Simulation summary

PET-OMAD-S (machine-learned potential) predicts that the (0001) surface of rhombohedral Bi (space group R-3m) (7.8 Å film) has a surface energy of 0.25 J/m2. As measured, Bi (phase not stated) has a mean surface energy of 0.55 J/m² (523 K, approximate value).
PBE gives a N-on-C substitution in C1 Cr1 Te1 (space group Pmn2₁) (12.5% N doping) a lattice constant a of 3.385 Å, a lattice constant b of 4.761 Å, a lattice constant c of 5.790 Å, a mean distance from the doped site to its 4 nearest neighbours of 2.093 Å and a change in volume per atom of 0.141 %.